amorphous SiO2 with an OH coverage of 4.1 nm⁻², etch step (*O)SiF3 + HF(g) → *OH + SiF4(g) (HF breaking the last Si-O back bond; once the site has reacted with 2 HF), at a site where one Si atom starts bonded to F at 1.56, F at 1.57, F at 1.57, O at 1.60 Å, 1.45 nm² cell by ωB97M-V//r²SCAN+rVV10 (remark: r2SCAN+rVV10 missed its lab check on barriers; a lower path may exist; one patch of a glass that a learned potential made; one site of one small amorphous model; the surface is metastable, as it has a lower form) => E_a from the adsorbed state 1.42 eV